Calculated properties

| formula | space group | theory | lowest q = 0 optical phonon frequency ν$_{opt}$ (minus sign if imaginary) [cm⁻¹] |
|---|---|---|---|
| rhombohedral Ni$_{3}$Ba | No. 166 | PBEsol | 47.79 |